Simulation summary

Formula & Symmetry & Case & Method & Substitutional energy [eV] \\
\hline
CaCu2O3 & Pmmn & Ta incorporated on the Ca sublattice, substitution level 1/8 & HSE & -2.6 \\